Computed values

r²SCAN predicts that BaAg₂Al₄ (space group Cmmm, no. 65) has an interband ε_2 at 0.5 eV of 69, an interband ε_2 at 0.75 eV of 27, an interband ε_2 at 1 eV of 21, an interband ε_2 at 1.25 eV of 25, an interband ε_2 at 1.5 eV of 30 and an interband ε_2 at 2 eV of 20.

r²SCAN predicts that SrLa₂Ag₃ (space group P4/mmm, no. 123) has an incompressibility of 44 GPa.

r2SCAN shifted to the HSE06 gap gives Rb₃Bi(AsO₄)₂ (space group P3̄m1, no. 164) an absorption threshold for vertical transitions at α = 1 μm⁻¹ of 5.12 eV, a theoretical optical absorption onset relative to E_g of 1.08 eV, an absorption threshold for vertical transitions at α = 10 μm⁻¹ of 5.26 eV, a direct optical absorption coefficient α at λ = 589 nm of 0.00 per μm and an ideal solar cell efficiency η (thickness L = 0.5 μm, direct absorption) of 0.0 %.

r2SCAN+rVV10 gives KNa₂Sn₂Cl₇ (space group Imm2, no. 44) a mean K Bader volume of 23.6 Å3, a mean Na Bader volume of 9.3 Å3, a mean Sn Bader volume of 22.4 Å3 and a mean Cl Bader volume of 34.7 Å3.

r²SCAN gives EuPd (space group Cmcm) a mean Eu Bader volume of 21.4 Å3 and a mean Pd Bader volume of 28.3 Å3.

r²SCAN predicts that CsPbF5 (space group Imma) has a Pb–F nearest-neighbor distance of 2.03 Å and a Cs–F nearest-neighbor distance of 3.01 Å.

r²SCAN gives CsMgPO₄·6H₂O (space group F4̄3m, no. 216) a H–O nearest-neighbor distance of 0.99 Å, a P–O nearest-neighbor distance of 1.55 Å, a Mg–O nearest-neighbor distance of 2.06 Å and a Cs–O nearest-neighbor distance of 3.57 Å.

r²SCAN gives In₁₅Bi (space group P6̄m2, no. 187) a ρ of 7.44 g/cc.

HSE06 predicts that C₂₄H₄₀O₆ (space group P1̄, no. 2) has a theoretical direct gap E_g^dir of 5.89 eV and a theoretical band gap with SOC of 5.79 eV.

HSE06 predicts that TlPuSbO₆ (space group Cm, no. 8) has a theoretical direct gap E_g^dir of 2.11 eV.

r²SCAN gives NbMnGa (space group Imma, no. 74) an electronic DOS at the Fermi energy of 0.34 per eV per atom.

r2SCAN+rVV10 gives C₂₀H₂₂Mo₂N₂O₈ (space group P1̄, no. 2) an electron effective mass of 7.20 m0.